Calculated properties

crystal; system; functional; remark; result
SiO2 (amorphous, surface OH: 4.1 nm⁻²); "band of the rock of CH3 bonded to Si (mixed with the antisymmetric Si-C stretch of CH3 bonded to Si; the 3rd highest in wavenumber of 3 such; one mode per cell) at the reacting site after the step O-H* + SiMe3(OMe) → O-SiMe2(OMe)* + CH4, A_cell = 1.5 nm²"; r2SCAN+rVV10; "one small patch, and a learned potential made the glass; the product may have lower forms"; share of the assigned vibration in the band 64 %
gaseous BiH3; name: bismuth trihydride; binary-encounter-Bethe (BEB) theory on Hartree-Fock orbitals with an ωB97M-V threshold; this method missed its lab check; σ_max (total electron-impact ionization) 6.34 Å²
amorphous InGaZnO4 of low density (4.75 g/cm³); "In atom (neighbours O at 2.07, 2.12, 2.17, 2.20 and 2.22 Å; nearest metal Zn at 2.89 Å; 3.71 Å from the defect) at an O vacancy holding one H (charge 0; as H on metal; the missing O was bonded to 3 In; nearest metals In at 1.8 Å, In at 2.0 Å, In at 2.2 Å, Zn at 3.1 Å and Zn at 3.3 Å)"; HSE06 on r2SCAN geometries; "not checked against measurements; a learned potential made the glass; it may ionize in a larger cell; this method's Ga and In couplings were 30 to 70% too small in two measured radicals; the isotropic part lacks core polarization; this form is never the stable one in HSE06"; "Fermi contact term for ¹¹⁵In 33.4 MHz; principal ¹¹⁵In hyperfine coupling constant of least magnitude 32.8 MHz; principal ¹¹⁵In hyperfine coupling constant of intermediate magnitude 33.0 MHz; ¹¹⁵In A-tensor principal value (largest by absolute value) 34.3 MHz"
phosphorus replacing ruthenium at a Σ9 (221)/[1-10] symmetrical tilt grain boundary in RuAl with the CsCl structure; solute coverage of 3.75 nm⁻²; r2SCAN + Landauer transport; "this method missed its lab check on pure metals' clean boundaries; the solute changed the boundary's structure; may not be converged"; "solute-induced increase in specific grain boundary resistance 0.558 fΩ m²; specific resistance 1.41 fΩ m²; average reflection probability R 66.0 %; G/A (Landauer) 0.4685 ×10¹⁵ S/m²"
(111)-oriented CoSi2 with a bare surface ending in the atomic planes Si, Co, Si; Mo atom (bonded to O and 4 Cl, and to Si and Co of the surface) of intact adsorbed MoOCl4, adsorbed at a surface density of 0.91 × 10¹⁴ per cm²; PBEsol ΔSCF on r2SCAN+rVV10 geometries; "not checked against measurements; partly dissociated, with a bond stretched by over 18%; at best metastable, as a reacted form is lower; about the mean of a spin-split line; less sure for a transition metal in a compound"; ΔBE(Mo 3d5/2) vs. Mo bonded to O and 4 Cl in MoOCl4(g) (adsorbate-free surface work function added) -5.93 eV
Cl on O's site in amorphous In-Zn oxide (In:Zn = 1:2); -; HSE06 (relaxed in HSE06); "a learned potential made the glass; not checked against measurements; a lower hop is often missed; one hop doesn't show how mobile it is"; σ_site of the lowest single-jump barrier for Cl migration, charge +1 0.74 eV
ZnEt2 adsorbed on bare amorphous HfO2; coverage 0.84 per nm², reacted: split into ZnC2H5 (on O) and C2H5 (on Hf), 1 Zn-C bond opened; r2SCAN+rVV10; "not checked against measurements; one small patch, and a learned potential made the glass; other products may be lower"; E_ads for reactive adsorption from the gas phase (negative if exothermic) -2.21 eV
alpha-Al2O3; (Ga_Al–La_Al) defect complex, lowest formation energy configuration for each q; DFT-r2SCAN; "its two charges lie on unlike sites or axes; not checked against measurements"; "trap level E_t − E_v (+1/0) 0.31 eV; ∂(ε(+1/0) − E_VBM)/∂P 1 meV/GPa; pressure dependence of the (+1/0) level depth below E_C, d(E_C − E_T)/dP 48 meV/GPa"
β-Si3N4(0001) with NH2 at 6.0 × 10¹⁴ cm⁻² and NH at 6.0 × 10¹⁴ cm⁻²; "reaction N-H* + N-AlMe(OiPr)* → (N)2Al(OiPr)* + CH4 (later ligand exchange; following N-H* + AlMe2(OiPr) → N-AlMe(OiPr)* + CH4; the grafted Al is bonded to one N and two NH2 of the surface), lateral cell size 1.50 nm²"; r2SCAN+rVV10; other bonds change too; "ZPE correction to E_a -0.11 eV; zero-point correction to the reaction energy to the separated products -0.06 eV"
clean AlN(10-10) surface; "F atom (bonded to C, and to Al of the surface; F-C 1.43 Å, F-surface Al 1.97 Å) of intact adsorbed hexafluoroacetylacetone (enol), adsorbed at a surface density of 1.08 × 10¹⁴ per cm²"; PBEsol ΔSCF on r2SCAN+rVV10 geometries; "its lab check passed, but had no case like this; at best metastable, as a reacted form is lower"; F 1s core-level binding energy (CLBE, from the surface's pre-adsorption vacuum level, aligned to one measured peak) 693.85 eV
transition state of the gas-phase abstraction Ti(N(CH3)2)2Cl2 + SiCl3 → Ti(N(CH3)2)2Cl + SiCl4; on the doublet potential energy surface; ωB97X-D3(BJ); -; "breaking Ti–Cl bond length 2.46 Å; MBO of the breaking Ti–Cl bond 0.49; incipient Si–Cl bond distance 2.14 Å; Mayer bond order of the developing silicon–chlorine bond 0.90"
amorphous In-Ga-Zn oxide (In:Ga:Zn = 1:1:4); "In atom (neighbours O at 2.17, 2.19, 2.22, 2.22, 2.35 and 2.54 Å; H at 2.13 Å; nearest metal Zn at 3.09 Å; 2.12 Å from the defect) at an O vacancy with one H 2.3 Å away (charge 0; as H on metal; the missing O was bonded to 1 In and 3 Zn; the metals nearest to the vacant site are Zn at 1.7 Å, Zn at 1.8 Å, Zn at 1.8 Å, In at 2.3 Å and Ga at 3.6 Å)"; DFT-r2SCAN; "not checked against measurements; a learned potential made the glass; it may ionize in a larger cell; this method's Ga and In couplings were 30 to 70% too small in two measured radicals; the isotropic part lacks core polarization; this form is never the stable one in HSE06"; "Fermi contact term for ¹¹⁵In 118 MHz; principal ¹¹⁵In hyperfine coupling constant of least magnitude 108 MHz; principal ¹¹⁵In hyperfine coupling constant of intermediate magnitude 109 MHz; ¹¹⁵In A-tensor principal value (largest by absolute value) 138 MHz"
V_Ga near the SiO2/Al0.25Ga0.75N interface on the polar faces of Al0.25Ga0.75N; 0.8 Å into the Al0.25Ga0.75N from interface 1, the metal face, (0001), of Al0.25Ga0.75N against SiO2, at a site bonded to 3 N + 1 O; DFT-HSE06; "one site in one model; includes a wider rearrangement of the stack; not converged with the cell's size; this method missed its lab check"; "E(-2/-3) − E_V, with E_V of Al0.25Ga0.75N 2.73 eV; trap level (-2/-3) below E_C of Al0.25Ga0.75N 0.99 eV; thermodynamic transition level ε(-2/-3) relative to the valence band maximum of amorphous SiO2 3.71 eV; (-2/-3) charge transition level below the CBM of amorphous SiO2 3.77 eV"
wz-ZnO with a cation-site Cd concentration of 8.33%; (0001) film, biaxial strain ε = -1%, one quasi-random cation arrangement in a Zn44Cd4O48 cell; DFT-PBEsol; "not checked against measurements; the gap is narrow, which makes responses unsure"; longitudinal acoustic velocity along c (open circuit) 6.33 km/s
amorphous In-Ga-Zn oxide (In:Ga:Zn = 2:1:2); O atom (bonded to 1 In and 3 Zn at 1.96 to 2.19 Å), defect-free, quenched sample 5; LAK on r2SCAN geometries; "such values missed their lab check; a learned potential made the glass"; C_Q(¹⁷O) -2.93 MHz
4H-SiC; Ca_C defect, 4H, h-site C, charge +3, 1 unpaired electron, off-site relaxation of Ca; DFT-r2SCAN; rough, as its electronic state depends on the k-points; "on-site IFC of Ca (softest axis) 5.1 eV/Å²; on-site force constant of Ca along the intermediate principal axis 14.3 eV/Å²; maximum principal value of the onsite force-constant tensor Φ_ii of the calcium atom 21.2 eV/Å²"
β-phase ZrF4(100) with a single added ZrF4 unit; "ligand transfer F* + AlCl(CH3)2 → Cl* + AlF(CH3)2, which hands Cl to the added Zr atom (originally bonded to 6 F; already with 1 Cl in place of as many F), A = 1.54 nm² per surface cell"; r2SCAN+rVV10; -; "difference in zero-point energy between the transition state and the adsorbed state (TS minus adsorbed) -0.01 eV; ΔZPE of the transition state relative to the separated reactants 0.05 eV; change in zero-point energy on adsorption, before reaction 0.06 eV; change in zero-point energy from the separated reactants to the separated products 0.00 eV"
Mg substituting for Si at the (211) twin boundary in C11b WSi2; substituting for Si 3.4 Å from the boundary plane, one solute atom per 0.85 nm²; DFT-r2SCAN; not checked against measurements; solute binding energy relative to a substitutional site in bulk WSi2, negative if bound 0.38 eV
amorphous In-Ga-Zn oxide (In:Ga:Zn = 1:2:1); "Ga atom (neighbours O at 1.86, 1.90 and 1.93 Å; H at 1.54 Å; nearest metal Ga at 3.21 Å; 1.54 Å from the defect) at interstitial H (charge -1; as H on metal; nearest metals Ga at 1.5 Å, Ga at 2.6 Å, Ga at 2.8 Å, Ga at 3.4 Å and Zn at 3.4 Å)"; LAK ΔSCF on r2SCAN geometries; "not checked against measurements; a learned potential made the glass; usually not the lowest form at this charge; includes a lasting rearrangement of the glass; without the cell's charged background, about 0.2 eV higher per unit of positive charge"; Ga 2p XPS binding energy shift vs. the mean over Ga atoms in the defect-free film -0.12 eV
ZnO; (Ag_Zn–Li_Zn) defect complex, charge 0, spin 1, about Cs symmetry, nucleus: O with 3 Zn at 2.01 to 2.02 Å and 1 Ag at 2.10 Å, 2.1 Å from the atom with the most spin; DFT-HSE06; -; "¹⁷O hyperfine coupling (A_xx + A_yy + A_zz)/3 -24.7 MHz; ¹⁷O anisotropic hfi parameter (A∥ − a)/2 -31.1 MHz; quadrupolar coupling constant χ of oxygen-17 -7.33 MHz; EFG asymmetry (V_xx − V_yy)/V_zz 0.08; Voronoi atomic spin population ρ 0.400 electrons; s contribution to the site's PAW-sphere spin magnetisation 0.009 electrons"
amorphous In-Ga-Zn oxide (In:Ga:Zn = 3:2:1); O atom (bonded to 3 In and 1 Ga at 2.10 to 2.18 Å), defect-free, quenched sample 3; r2SCAN with semicore states; "such values missed their lab check; a learned potential made the glass"; C_Q(¹⁷O) 1.82 MHz
w-Al0.67Sc0.33N(0001) capacitor (Mo(110) electrodes, shorted, V = 0); 8 cation planes thick, ordered alloy with zigzag chains of the rarer cation, bcc Mo strained to fit the film, single domain, with Ga in place of all the outermost cations at its top interface, polarized away from the top interface; r2SCAN+rVV10; "not checked against measurements; an interface reacted"; n-type Schottky barrier shift at the top interface with respect to the stoichiometric case -0.41 eV
H/Si(100)-(2×1) at 1 ML coverage (one H on each dimerized Si); "band of the C-N stretch of N bonded to C and Mo (mixed with the Mo-N stretch of N bonded to C and Mo; the 3rd highest in wavenumber of 3 such; 2 modes per cell) at the reacting site after the step Si-H* + Mo(NtBu)2(NMe2)2 → Si-Mo(NtBu)2(NMe2)* + HNMe2, A_cell = 1.2 nm²"; r2SCAN+rVV10; the product may have lower forms; "bond length averaged over the stretching bonds 1.446 Å; k_∥ (Cartesian, interatomic, along the bond) 15.0 eV/Å²; share of the assigned vibration in the band 20 %"
Ga2O3 in the amorphous phase; O atom (bonded to 3 Ga at 1.83 to 1.89 Å) (the 3rd highest in coupling of 3 such), no defects, quench #6; r2SCAN with semicore states; "such values missed their lab check; a learned potential made the glass"; C_Q(¹⁷O) 6.02 MHz